According to HSE06, B2Cu2S3Se in Pc (ε = +3% along [100], all other strain components zero) has a theoretical band-gap energy of 2.66 eV.

At the PET-OMAD-S+D3(BJ) (machine-learned potential) level, Ti4IrRh3As4 in P-43m shows an average volume per atom of 16.1 Å³/atom.

According to PBEsol, RuAuF6 in R-3m (remark: doubtful) has a CBM effective mass of 1.72 mₑ.

According to PET-MAD-S 1.6 (machine-learned potential), HfZrAg in P4/nmm has an average volume per atom of 20.9 Å³/atom.

At the PBEsol level, Ba8GeP8Sn3 in P1 (-1.6% isotropic strain within the (001) plane) shows an average volume per atom of 29.4 Å³/atom.

According to PET-OMat-S (machine-learned potential), MoRu2 in C2/m (+3% uniaxial strain along [100]) has a ΔE vs. the undeformed cell of 12.01 meV/atom and a uniaxial stress (tension positive) of 8.640 GPa.

According to HSE06+D3, C10H10O2S2 in C2/c (under biaxial strain of +1.5% in the (010) plane, other dimensions fixed) has a mean nearest-neighbour (NN) spacing of 1.181 Å, a shortest O–X distance (X in the first shell) of 1.353 Å and a maximum first-shell O–neighbour separation r_max of 1.421 Å.

At the PBEsol level, BaPbScTiO6 in F-43m shows a magnetic moment per atom of 0.09 μB/atom.

At the PBEsol level, Co7Mn in Fm-3m shows a magnetic moment per atom of 1.46 μB/atom.

According to PET-OMat-S (machine-learned potential), K2ZnCl2Br2 in I4/mmm has a bulk modulus B of 18 GPa.

According to revTPSS, B4Ir2Ti in Immm has a DOS near E_F (about ±0.2 eV) of 0.296 states/eV per atom.

According to HSE06, O6RuSrTe in P312 (-1.5% isotropic strain within the (0001) plane) has a largest local spin magnetic moment μ_spin of 1.324 μ_B, a ΔE vs. the undeformed cell of 6.152 meV/atom and an avg. in-plane stress (+ = tension) of -4.708 GPa.

At the SCAN0 level, AlGaS4Sr in P4/nbm shows a theoretical band-gap energy of 4.74 eV.

According to B3PW91, La2FeCoO6 in R-3 (-2.25% uniaxial strain along [0001], other dimensions held) has a magnetic moment per atom of 0.50 μB/atom.

At the LDA level, C10H6F6N2O2 in P-1 (at a pressure of 2 GPa) shows a harmonic mean of the directional hole effective masses of 3.282 mₑ.

According to rev-vdW-DF2, CuClI in P-1 (+1.5% uniaxial strain along [100]) has a DOS near E_F (about ±0.2 eV) of 0.574 states/eV per atom.